Computed values

r2SCAN predicts that orthorhombic barium orthogermanate (Ba2GeO4) (Pna2_1) has an elastic constant (C44) of 19.6 GPa, an elastic constant (C55) of 34.3 GPa and an elastic constant (C66) of 37.7 GPa.
r2SCAN gives orthorhombic Al5As3S3 (Pmm2) a nearest neighbours (Al–S) of 2.18 Å and a nearest neighbours (Al–As) of 2.42 Å.
r2SCAN gives hexagonal RbSnIO6 (P6_322) an electron density of states mass of 0.62 m_e, an effective density of conduction states at 300 K of 1.2e+19 per cm³, a distance to the next conduction band of 0.22 eV, a hole mass of 7.7 m_e, a hole density of states mass of 8.5 m_e and an effective density of valence states at 300 K of 6.2e+20 per cm³.
r²SCAN+rVV10 predicts that tetragonal Cs2NpBr2Cl4 (I4/mmm) has an energy above hull of 6 meV/atom, a cohesive energy of 3.87 eV/atom, a density of 4.40 g/cm³ and a formation energy with spin-orbit coupling of -2.237 eV/atom.